* Ca6VS7O in I4mm: PBEsol (remark: doubtful) conduction-band effective mass 6.76 m_e
* rubidium silver rhodium chloride (Rb2AgRhCl6) in P-3m1: LDA conduction-band effective mass 1.30 m_e
* tungsten molybdenum sulfide (WMoS4) in Pc, 2D sheet, number of layers: 1: HSE06+D3 conduction-band effective mass 0.36 m_e
* Al3 Ga1 P3 Sb1 in Amm2: r2SCAN conduction-band effective mass 0.31 m_e
* calcium mercury bromide (Ca2HgBr6) in C2/m, 2D sheet, thickness of 2 layers: LDA conduction-band effective mass 0.48 m_e
* cadmium tantalum niobium oxide (Cd2TaNbO7) in Cm: r2SCAN conduction-band effective mass 0.72 m_e
* indium aluminum gallium phosphide (In6AlGa3P10) in C2: LDA conduction-band effective mass 0.07 m_e
* Ba4SnF10 in I4/m: PBEsol conduction-band effective mass 1.17 m_e
* Re1 Se1 Te1 in P-1, 2D sheet, thickness of 2 layers: r2SCAN+D3(BJ) conduction-band effective mass 1.58 m_e
* Mg4ZrTiO8 in P-1: r2SCAN (remark: doubtful) conduction-band effective mass 3.51 m_e
* In4Se3S in P2/m: HSE12s conduction-band effective mass 0.15 m_e
* I2 S1 Sr2 in C2/m: r2SCAN+D3(BJ) (remark: doubtful) conduction-band effective mass 0.80 m_e
* As2 O12 P1 Y3 in C222: r2SCAN conduction-band effective mass 0.67 m_e
* Bi2 Sb2 Se1 Te5 in P2/m: HLE16 conduction-band effective mass 0.16 m_e
* orthorhombic tin monoselenide in Pnma, 2D sheet, thickness of 2 layers: rev-vdW-DF2 conduction-band effective mass 0.13 m_e
* Bi2 S1 Sb2 Te5 in Cm, 2D sheet, number of layers: 1: LDA conduction-band effective mass 0.10 m_e
* cesium mercury indium selenide (CsHg2InSe4) in I222: SOGGA conduction-band effective mass 0.30 m_e
* Au1 Br1 Ga1 I3 in P1, 2D sheet, number of layers: 1: r2SCAN+D3(BJ) conduction-band effective mass 1.55 m_e
* thallium manganese tin bromide (Tl2MnSnBr6) in R-3: r2SCAN (remark: doubtful) conduction-band effective mass 0.69 m_e
* Hf3ZrN4O2 in Amm2: mTASK (remark: doubtful) conduction-band effective mass 0.34 m_e
* SnGe3STe2Se in P1: AM05 (remark: doubtful: the gap is so narrow that the bands may be inverted) conduction-band effective mass 0.15 m_e
* H2 Li1 Na1 Se2 in Pnn2: PBEsol conduction-band effective mass 0.37 m_e
* Cd2 Mg1 S3 Te1 Zn1 in Pm: HLE17 conduction-band effective mass 0.24 m_e
* H1 Mg1 P1 Ra1 in P3m1: r2SCAN conduction-band effective mass 0.38 m_e
* KC2N5H4O6 in P1: SCAN+rVV10 (remark: doubtful) conduction-band effective mass 4.11 m_e
* Ga4AlP4Sb in Cm: PBEsol conduction-band effective mass 0.26 m_e
* O8 Si1 Sn3 in P3m1: HSE06 conduction-band effective mass 0.40 m_e
* Cl1 Cs1 F6 in R-3m: PBEsol+D3 (remark: doubtful) conduction-band effective mass 2.27 m_e
* cesium aluminum selenide (CsAlSe2) in Ama2: r2SCAN+D4 conduction-band effective mass 0.34 m_e
* YBr3 (yttrium bromide) in R-3: HISS conduction-band effective mass 1.42 m_e
* Cd6 Mg3 S2 Te8 Zn1 in P1: PBEsol (remark: doubtful: it relaxed to a cell whose proportions differ from the given one's by over 8%) conduction-band effective mass 0.10 m_e
* Cl2 F12 K1 Rb1 in R-3: LDA (remark: doubtful) conduction-band effective mass 3.19 m_e